A magnesium antisite on the gallium site (Mg_Ga) in GaMg2PN4 (space group Pmn2_1, No. 31) (at the chemical potential limit most favorable to the defect) was studied in r²SCAN with HSE06 band edges (remark: further charges may be stable), where its defect formation energy of the 0 charge state for E_F at the valence band edge equals 1.18 eV and its defect formation energy of the -1 charge state for E_F at the valence band edge equals 2.04 eV.
The (11-20) surface plane of SnZrCa2O6 (space group R3, No. 146) (outermost layer O, subsurface O and O, from the bulk band edges) was studied in hybrid DFT (HSE06), where its conduction band minimum below the vacuum level equals 1.48 eV.
The (110) surface of Ba2LuIrO6 (space group Fm-3m) (ending in 2 O over Ba2LuIrO2) was studied in DFT (r2SCAN), where its surface energy σ equals 1.47 J m⁻².
The (1 0 0) surface plane of IrAgSr2O6 (space group P-1, No. 2) (outermost layer O, subsurface O and O, from the bulk band edges) was studied in hybrid DFT (HSE06), where its conduction band minimum below the vacuum level equals 4.74 eV.
Br vacancy in Li6NBr3 (space group Ibca) (site 8d at 0.25 0.23 0) was studied in r²SCAN with HSE06 band edges, where its zero-phonon line for hole capture in charge state 0 equals 2.37 eV, its Franck–Condon shift for hole capture at charge 0 equals 0.85 eV, its average phonon energy for hole capture in charge state 0 equals 41 meV, its lower bound on the electron–phonon coupling strength (Huang–Rhys S) for hole capture at defect charge 0 equals 20.7, its ΔE_b (classical, nonradiative hole capture, q = 0) equals 0.69 eV and its luminescence band maximum for radiative capture of a hole by the defect with charge 0 equals 1.52 eV.
A missing barium atom (V_Ba) in AgBa2Sb (space group Fm-3m, No. 225) (at the chemical potential limit most favorable to the defect) was studied in r²SCAN+rVV10 with HSE06 band edges (remark: further charges may be stable), where its formation energy with the Fermi level at midgap equals 1.60 eV.
Within r²SCAN with HSE06 band edges, a missing magnesium atom (V_Mg) in InMg2CuS4 (space group I-42m, No. 121) (remark: further charges may be stable) is found to have a (1-/2-) double acceptor level above the valence band of 1.51 eV and a (1-/2-) double acceptor level below the conduction band of 0.89 eV.
Within r²SCAN+rVV10, the (11-1) surface of C4H8Cl2NpO3 (space group C2/c) (ending in Cl (out of HCl) over H, H (out of HCl) and H) is found to have a surface energy σ of 0.21 J m⁻².
Within hybrid DFT (HSE06), Ni on Zr's site in Sr2Zr3O8 (space group C2/m) (site 4h at 0 0.26 0.5) is found to have a (1-/2-) double acceptor level above the valence band of 2.06 eV, a (1-/2-) double acceptor level below the conduction band of 3.45 eV, a (2-/3-) triple acceptor level above the valence band of 5.21 eV and a (2-/3-) triple acceptor level below the conduction band of 0.29 eV.
Within DFT (r2SCAN), Be on Al's site next to S on N's site in wurtzite AlN (space group P63mc) is found to have a lowest energy found at a separation of 3.08 Å relative to the nearest-neighbor pair (charge state 0) of 1.02 eV, a lowest energy found at a separation of 3.64 Å relative to the nearest-neighbor pair (charge state 0) of 1.03 eV and a lowest energy found at a separation of 4.37 Å relative to the nearest-neighbor pair (charge state 0) of 0.95 eV.
Interstitial H in Li7NbO6 (space group R3) (in the growth that favours it most) was studied in r²SCAN with HSE06 band edges (remark: further charges may be stable; The perfect crystal gains by a distortion that a defect or a carrier set off in another calculation, so it is probably unstable at 0 K, and these numbers are for the undistorted form), where its formation energy with the Fermi level at midgap equals 0.09 eV.
Within DFT (r2SCAN), the (0 0 1) surface plane of α-cristobalite SiO2 (outermost layer O, subsurface Si, from the bulk band edges) is found to have a VBM depth below vacuum of 9.88 eV. In the lab, SiO2 (amorphous) shows an ionisation energy of 9.4 eV.
An arsenic antisite on the sulfur site (As_S) in AsSF (space group P2_1/m, No. 11) was studied in hybrid DFT (HSE06), where its (1+/0) donor level above the valence band equals 0.53 eV, its (1+/0) donor level below the conduction band equals 2.91 eV, its (0/1-) acceptor level above the valence band equals 2.02 eV and its (0/1-) acceptor level below the conduction band equals 1.43 eV.
A fluorine substitutional on selenium (F_Se) in Sr4Se3S (space group P4/mmm, No. 123) (Wyckoff site 2g, x = 0, y = 0, z = 0.25, growth conditions minimizing the defect's E_form) was studied in r²SCAN+rVV10 with HSE06 band edges (remark: further charges may be stable), where its formation energy with the Fermi level at midgap equals -0.13 eV.
Within r²SCAN with HSE06 band edges, an interstitial hydrogen atom (H_i) in Ruddlesden-Popper Al2La2SrO7 (space group I4/mmm, No. 139) (at the chemical potential limit most favorable to the defect) is found to have a formation energy with the Fermi level at midgap of 1.10 eV.
Within r²SCAN+rVV10 with HSE06 band edges, a missing cadmium atom (V_Cd) in CdCu2GeTe2Se2 (space group C2, No. 5) (at the chemical potential limit most favorable to the defect) is found to have a defect formation energy of the 0 charge state for E_F at the valence band edge of 1.38 eV, a defect formation energy of the -1 charge state for E_F at the valence band edge of 1.42 eV and a defect formation energy of the -2 charge state for E_F at the valence band edge of 1.57 eV.
Within DFT (r2SCAN), a neutral missing indium atom (V_In) in In4Rh2Zr5 (space group Pbam, No. 55) (Wyckoff site 4h, x = 0.2, y = 0.57, z = 0.5, indium-rich growth) (remark: ends as Rh on In's site beside a vacancy of Rh) is found to have a defect formation energy without geometry optimisation of 2.61 eV and a ΔM_net of 0.0 μ_B.
The (0 0 1) surface plane of Ruddlesden–Popper Ti2Sr3O7 (outermost layer O, subsurface Sr, from the bulk band edges) was studied in DFT (r2SCAN), where its VBM depth below vacuum equals 3.96 eV.
Within DFT (r2SCAN), H_i diffusion in fcc Cu is found to have a three-dimensional migration energy of 0.35 eV.
Within r²SCAN+rVV10, AuNb2S6 (space group C2/m) is found to have a formation energy of -0.83 eV per atom.
A missing selenium atom (V_Se) in chalcopyrite CuBSe2 (at the chemical potential limit most favorable to the defect) was studied in r²SCAN with HSE06 band edges (remark: further charges may be stable), where its defect formation energy of the +2 charge state for E_F at the valence band edge equals 2.07 eV, its defect formation energy of the +1 charge state for E_F at the valence band edge equals 2.94 eV, its defect formation energy of the 0 charge state for E_F at the valence band edge equals 2.13 eV and its defect formation energy of the -1 charge state for E_F at the valence band edge equals 3.18 eV.
A nitrogen substitutional on oxygen (N_O) in NASICON-type NaHf2As3O12 (36f site at (0.01, 0.19, 0.19)) was studied in r²SCAN with HSE06 band edges, where its (1+/0) donor level above the valence band equals 1.55 eV, its (1+/0) donor level below the conduction band equals 4.65 eV, its (0/1-) acceptor level above the valence band equals 2.63 eV and its (0/1-) acceptor level below the conduction band equals 3.56 eV.
A substitutional bromine dopant (Br_Se) in trigonal Se (space group P3_121, No. 152) (at the chemical potential limit most favorable to the defect) was studied in r²SCAN+rVV10 with HSE06 band edges, where its defect formation energy of the +1 charge state for E_F at the valence band edge equals 1.17 eV, its defect formation energy of the 0 charge state for E_F at the valence band edge equals 1.77 eV and its defect formation energy of the -1 charge state for E_F at the valence band edge equals 2.58 eV.
MnTc2O8 (space group C2/m) was studied in r²SCAN+rVV10, where its layer exfoliation energy equals 24.5 meV Å⁻², its energy per atom required to isolate a layer from the bulk equals 64 meV/atom, its depth of the monolayer valence band maximum below the vacuum level equals 6.94 eV and its E_vac − E_CBM (monolayer) equals 5.54 eV.